Simulation summary

YScPd2 intermetallic in P4/mmm, (110) face, t_film = 4.7 Å; r²SCAN; ⟨d_NN⟩: 2.692 Å; vertical distance between the film's topmost and bottommost nuclei: 2.592 Å; minimum distance between any two atoms: 2.633 Å
Mo2PtC (molybdenum platinum carbide) in P-3m1, (10-10) face, t_film = 10.0 Å; r²SCAN; ⟨d_NN⟩: 2.245 Å; vertical distance between the film's topmost and bottommost nuclei: 8.841 Å; minimum distance between any two atoms: 2.052 Å
Hf2NiGe2 (hafnium nickel germanide) in C2/m, (010) face, t_film = 3.9 Å; r²SCAN; ⟨d_NN⟩: 2.546 Å; vertical distance between the film's topmost and bottommost nuclei: 2.692 Å; minimum distance between any two atoms: 2.455 Å
Ti4NbGa3 in I4/mcm, (101) surface, 4.5 Å film; GGA-PBEsol; ⟨d_NN⟩: 2.586 Å; vertical distance between the film's topmost and bottommost nuclei: 3.017 Å; minimum distance between any two atoms: 2.453 Å
Mg8Au3Bi2 intermetallic in Cmmm, (010) face, t_film = 7.3 Å; r²SCAN; ⟨d_NN⟩: 2.782 Å; vertical distance between the film's topmost and bottommost nuclei: 7.024 Å; minimum distance between any two atoms: 2.748 Å
RhCo4Pt3 intermetallic in C2/m, (010) face, t_film = 5.3 Å; r²SCAN; ⟨d_NN⟩: 2.460 Å; vertical distance between the film's topmost and bottommost nuclei: 4.177 Å; minimum distance between any two atoms: 2.357 Å
BeHg2Te3 (beryllium mercury telluride) in Cmc2_1, (100) face, t_film = 13.1 Å; HSE; ⟨d_NN⟩: 2.556 Å; vertical distance between the film's topmost and bottommost nuclei: 10.88 Å; minimum distance between any two atoms: 2.426 Å
Mn3Ni2 intermetallic in P4/mmm, (101) face, t_film = 10.8 Å; r²SCAN; ⟨d_NN⟩: 2.505 Å; vertical distance between the film's topmost and bottommost nuclei: 10.65 Å; minimum distance between any two atoms: 2.389 Å
Ru2CoNi2Al5 intermetallic in P4/mmm, (110) face, t_film = 6.2 Å; r²SCAN; ⟨d_NN⟩: 2.475 Å; vertical distance between the film's topmost and bottommost nuclei: 4.208 Å; minimum distance between any two atoms: 2.378 Å
Cs2KCrBr6 (cesium potassium chromium bromide) in Fm-3m, (110) face, t_film = 7.9 Å; HSE; ⟨d_NN⟩: 2.809 Å; vertical distance between the film's topmost and bottommost nuclei: 6.976 Å; minimum distance between any two atoms: 2.465 Å
Ag3Ga2 intermetallic, film with its surfaces parallel to the (0001) planes, t ≈ 11 Å, outermost Ga atoms replaced with Al; GGA-PBEsol (remark: doubtful: the cells may differ in a second way, such as a distortion that only some of them made, so their differences needn't come from the stated change); ⟨d_NN⟩: 2.655 Å; height difference Δz between the highest and lowest atoms: 8.556 Å; first-neighbor distance from a substitutional site to the film's host atoms: 2.648 Å
AgSnBi in R-3m, (10-11) surface, 11.5 Å film; r²SCAN; ⟨d_NN⟩: 2.875 Å; vertical distance between the film's topmost and bottommost nuclei: 9.945 Å; minimum distance between any two atoms: 2.789 Å